## Pt(CH₂)(CH₃)* on Si-terminated PtSi(011) (setting with b < a < c)
rev-vdW-DF2 results
shortest Pt–Si bond length between adsorbate and surface: 2.22 angstrom
shortest platinum-platinum bond from adsorbate to surface: 2.90 angstrom
shortest C–Si bond length between adsorbate and surface: 1.82 angstrom
r_max(Pt–C), adsorbate-internal bonds: 2.17 angstrom
r_max(C–H), adsorbate-internal bonds: 1.11 angstrom